Calculated properties

AlInS2 (010) (space group Ima2) (4.5 Å thick film) was studied in DFT-HSE06, where its computed E_g equals 2.65 eV.